LDA run on NiAs-type chromium antimonide(10-10), t_film = 10.4 Å finished: magnetic moment per atom = 1.48 Bohr magnetons per atom
PBEsol run on CoAl2 (P-3m1), (11-20) surface, 4.1 Å film finished: magnetic moment per atom = 0.32 Bohr magnetons per atom
LDA run on hcp Co (P63/mmc), (0001) surface, 18.1 Å film finished: magnetic moment per atom = 1.58 Bohr magnetons per atom
PBEsol run on lithium vanadium aluminum oxide Li2VAlO4 (Pmmn), (100) surface, t_film = 6.1 Å finished: magnetic moment per atom = 0.25 Bohr magnetons per atom
PBE run on RhCo4Ni2 (R3m), (11-20) surface, 5.1 Å film finished: magnetic moment per atom = 1.38 Bohr magnetons per atom
PBE run on Ta3Nb2CrN6 (P3) finished: magnetic moment per atom = 0.10 Bohr magnetons per atom
r²SCAN run on chromium platinum selenide Cr3PtSe8, atomically thin sheet finished: magnetic moment per atom = 0.59 Bohr magnetons per atom
PBEsol run on magnesium iron fluoride MgFeF4, slab model of the (100) surface, ~10 Å slab cut parallel to the {110} planes of the tetragonal parent structure finished: magnetic moment per atom = 0.67 Bohr magnetons per atom
PBE run on YVSi2S2 (P4mm) finished: magnetic moment per atom = 0.05 Bohr magnetons per atom
PBEsol run on NiFe intermetallic (P-6m2) finished: magnetic moment per atom = 1.52 Bohr magnetons per atom [measured: Fe0.5Ni0.5 (alloy, Fm-3m): saturation moment per atom 1.56 μB (single crystal, 300 K, disordered, volume magnetization)]
PBE run on KNi2S2 (I4/mmm), (101) surface, 7.3 Å film (remark: doubtful) finished: magnetic moment per atom = 0.24 Bohr magnetons per atom
optB88-vdW run on CoNi (R-3m), (10-10) surface, 4.9 Å film finished: magnetic moment per atom = 1.26 Bohr magnetons per atom